compound	space group	case	theory	remark	result
gas-phase ion-pair formation e⁻ + HfCl4(NMe3) → HfCl4⁻ + NMe3⁺ + e⁻	-	-	PBE0-D3(BJ)//ωB97X-D3(BJ)	not checked against measurements	Eth (thermochemical, 0 K) 7.46 eV
B- and P-doped silica glass with B:P:Si = 3:2:14 (simulated as Si28B6P4O75)	-	one Cl2 molecule	transition-state theory on rev-vdW-DF2 on r2SCAN+rVV10 geometries	not checked against measurements; the glass is a bond-switching model; may hold only below about 10^5 Pa; uncertain by an order of magnitude or more; a real film may be far more permeable; in some cells a lower path may be missing	log10 of the permeability coefficient in mol/(m·s·Pa) at infinite dilution and 25 °C, median over 5 simulation cells -40.1
reaction 3 RhCp(CO)2(g) + 8 SiH2I2(g) → Rh3Si4(s) + 3 CpH(g) + 4 SiI4(g) + 6 CO(g) + 13/2 H2(g)	-	-	ωB97M-V with measured sublimation enthalpies and rev-vdW-DF2's formation energy of the solid	this method missed its lab check	ΔH_rxn(298 K) -4.44 eV
gas-phase dissociation MoCl(NMe2) → MoCl + NMe2	-	-	CCSD(T)//ωB97X-D3(BJ)	not checked against measurements	bond dissociation energy (BDE) at 0 K 3.16 eV
reaction AlH(acac)* → Al(acac)* + H* on Al/Rh-terminated RhAl(110)	-	acac: acetylacetonate	r2SCAN+rVV10//rev-vdW-DF2	the same calculation in rev-vdW-DF2 missed its lab check; an earlier saddle may be higher	intrinsic activation energy of the surface step, from the adsorbed reactant 0.05 eV
rutile TiO2	-	(110) film strained 25% of the way to the lattice of RhO2, space group Cmmm, the ideal rutile cell's axes a ≤ b	DFT-LDA	the same calculation in PBEsol on the r2SCAN+rVV10 structure missed its lab check	ε∞ along a 7.55; high-frequency dielectric constant along b 7.55; high-frequency dielectric constant along c 8.88
midpoint of the 1/6[11-2](111) slip path in a random fcc Ag0.75Mg0.25 alloy	-	no segregation	PBEsol on r2SCAN geometries	not checked against measurements	GSF energy 95.5 mJ/m²
antipolar orthorhombic (Pbca) ZrO2 with Y on 6.25% of the cation sites and Ta on 6.25% of the cation sites	-	clamped to the polar phase's (001) plane at -2% biaxial strain, in its own lowest orientation, one quasi-random Zr28Y2Ta2O64 cell	DFT-LDA	not checked against measurements	min(apc, bpc, cpc) 4.923 Å; median of the three pseudocubic lattice parameters 5.112 Å; longest edge of the pseudocubic cell 5.218 Å
one Ar atom on free-standing monolayer 1H-MoS2 with O in place of one S of the upper face	-	in its physisorption well on the upper side	r2SCAN+rVV10	-	height above the sheet's mid-plane 4.23 Å; off-center distance from the middle of the defect, parallel to the surface 0.04 Å; net Bader charge of argon 0.00 e; shortest distance between the guest Ar and the O atoms of the sheet 3.15 Å; maximum displacement of the membrane atoms 0.01 Å; total magnetic moment 0.00 μB
gaseous Pt(CH3)3Cp	-	10 Pa in a N2 background of 100 Pa	unimolecular rate theory on ωB97M-V//PBE0-D3(BJ)	this method missed its lab check on main-group rates; faster routes may be missing	log10 of the upper limit to the total single-step unimolecular decomposition rate in s⁻¹ at 100 °C -11.6; log10 of the upper limit to the total single-step unimolecular decomposition rate in s⁻¹ at 200 °C -5.2; log10 of the upper limit to the total single-step unimolecular decomposition rate in s⁻¹ at 300 °C -1.1; log10 of the upper limit to the total single-step unimolecular decomposition rate in s⁻¹ at 400 °C 1.8; temperature giving an upper bound of 0.01 s⁻¹ on the total first-order rate constant for one-step unimolecular decomposition 275 °C
clean Mo(110)	-	inhibitor layer of phenol (bound by phenol → C6H5O* + ½ H2), cell footprint 1.54 nm²	RPBE//r2SCAN+rVV10	r2SCAN+rVV10 missed its lab check on layers' densities and losses	saturation coverage, until sites run out or further molecules gain over 2.0 eV less than the first 3.3 molecules per nm²
amorphous Al2O3 with 7.2 OH/nm²	-	reaction O-[C5H15N2Si]* + MoO2Cl2 → O-MoOCl2(O[C5H15N2Si])* at a full inhibitor layer of tris(dimethylamino)(methyl)silane (bound by SiMe(NMe2)3 + H* → SiC5H15N2* + C2H7N; 1.8 per nm²), 1.11 nm² supercell, gas pressure 10 Pa	transition-state theory on optB88-vdW//r2SCAN+rVV10	not checked against measurements; one patch of a glass that a learned potential made; other bonds change too; the slab has a lower form; with estimated vibrations	log10 of the first-order rate constant for reaction of the adsorbed species, in s⁻¹, at 400 °C 3.4
cubic gallium(III) phosphide (GaP)	F-43m, no. 216	coherent (111) twin boundary, rotation twin, 2% biaxial tensile strain in the plane	LDA on r2SCAN geometries	-	potential energy offset for electrons across the fault, cation-face side minus anion-face side -0.004 eV
added Mg atom in a-SiCN:H (H content 39 at.%)	-	total cell charge 0, mean over cells of the lowest-energy site	DD-PBE0 on r2SCAN geometries	not checked against measurements; the glass is a bond-switching model	solution energy relative to a free Mg atom -1.49 eV
silicon (Si)	-	(Al_Si + Vac_Si) complex, charge -2, spin 1/2, about C2h symmetry, nucleus: Si with 4 Si at 2.35 to 2.36 Å, 3.98 Å from the atom with the most spin, mean of 4 alike	HSE06 hybrid DFT	-	spin-up minus spin-down electron count in the atom's Voronoi cell 0.016 electrons; net s-electron spin within the atom's projector augmented-wave sphere 0.001 electrons; p-projected spin magnetization within the atom's PAW sphere 0.007 electrons
gas-phase dissociative attachment (e + HfCl3(NC4H8) → NC4H8 + HfCl3⁻)	-	ligand: pyrrolidino	B2GP-PLYP-D3(BJ)//ωB97X-D3(BJ)	not checked against measurements	Eth (thermochemical, 0 K) 3.01 eV
gas-phase DI channel e⁻ + MoCl4I → 2e⁻ + MoCl3I⁺ + Cl	-	-	ωB97M-V//ωB97X-D3(BJ)	not checked against measurements	Eth (thermochemical, 0 K) 10.44 eV
monoclinic zirconium oxide	P21/c, no. 14	point defect La_Zr, charge +2, spin 3/2, about C1 symmetry, nucleus: Zr with 7 O at 2.01 to 2.35 Å, 6.66 Å from the atom with the most spin	r2SCAN on HSE06 geometries	a lower, rearranged state exists; the isotropic part is numerically unsure by about 3 MHz; the isotropic part lacks core polarization; in a test radical the isotropic part was over 25% off the all-electron value	isotropic hyperfine parameter a for zirconium-91 3.80 MHz
coherent rutile TiO2/SnO2 multilayer with periodic (100) stacking	-	1 and 1 cation planes in turn, stress-free, space group Cmm2, the ideal rutile cell's axes	PBEsol on r2SCAN+rVV10 geometries	not checked against measurements	mean Born dynamical charge of tin in the a direction 5.03 e; site-averaged b-axis Born effective charge of tin 5.03 e; site-averaged BEC of Sn along c 4.39 e; mean Born dynamical charge of titanium in the a direction 4.97 e; site-averaged b-axis Born effective charge of titanium 4.97 e; site-averaged BEC of Ti along c 7.05 e
gas-phase dissociative ionization e⁻ + La(vinyl)Cl2 → La(vinyl)Cl⁺ + Cl + 2 e⁻	-	-	ωB97M-V//ωB97X-D3(BJ)	not checked against measurements	Eth (thermochemical, 0 K) 10.74 eV
non-crystalline In–Ga–Zn oxide with [In]:[Ga]:[Zn] = 1:1:2	-	O atom (bonded to 1 In, 1 Ga and 2 Zn at 1.87 to 2.17 Å), pristine structure from quench run 2	HSE06 on r2SCAN geometries	such values missed their lab check; a learned potential made the glass; the sign means little, as η is near 1	¹⁷O quadrupolar coupling constant C_Q -2.13 MHz
cubic rocksalt (B1) Al0.83Sc0.17N with 12.5% yttrium substitution on the cation sublattice	-	zero stress, one Al34Sc8Y6N48 special quasirandom structure (SQS)	r2SCAN+rVV10	-	volume per cation 19.46 Å^3
Si–C bond cleavage in the SiC or SiCO cluster model Si(OH)3-CH(SiH3)2 by OH⁻ in aqueous solution	-	explicit solvation by 3 further H2O, 1 mol dm⁻³ etchant, by an associative mechanism	ωB97M-V/SMD//B3LYP-D4	this method missed its lab check; the change with temperature is unreliable	largest free energy barrier at 80 °C measured from the reactants or any preceding minimum 75.4 kJ/mol; log10 of the per-bond transition state theory rate in s⁻¹ at 80 °C in 1 M etchant 1.7
decomposition of surface-bound CHOH to surface-bound HCO and hydrogen adatom on Ru(10-11)	-	-	harmonic transition-state theory on rev-vdW-DF2	this method missed its lab check on barriers	log10 of the forward rate coefficient in s⁻¹ at 200 °C 8.5; log10 of the forward rate coefficient in s⁻¹ at 300 °C 9.3; log10 of the forward rate coefficient in s⁻¹ at 400 °C 9.9; log10 kb (s⁻¹ per site, unit coverages) at 300 °C -0.5